Computed values

Calculations on hcp Co (P63/mmc) (+3% shear strain between [1-100] and [0001]) with DFT-HSE06 (remark: doubtful: it relaxed to a cell whose proportions differ from the given one's by over 8%) yield a lowest optical phonon at the zone centre (negative if imaginary) of -425.1 cm⁻¹.